We ran DFT (r2SCAN) on an H atom (neighbours Zn at 1.72 Å (which has 4 O), In at 2.13 Å (6 O); nearest O at 2.17 and 2.52 Å) with the most spin in its sphere at interstitial H (charge 0; as H on metal; nearest metals Zn at 1.7 Å, In at 2.1 Å, In at 2.7 Å, In at 3.1 Å and Ga at 3.3 Å) in amorphous form of InGaZnO4 (remark: a learned potential made the glass; the structure isn't a minimum in HSE06; this form is never the stable one in HSE06) and found that its isotropic ¹H hyperfine coupling is 765 MHz, its principal ¹H hyperfine value (smallest in size) is 764 MHz, its principal ¹H hyperfine value (middle in size) is 764 MHz and its principal ¹H hyperfine value (largest in size) is 768 MHz.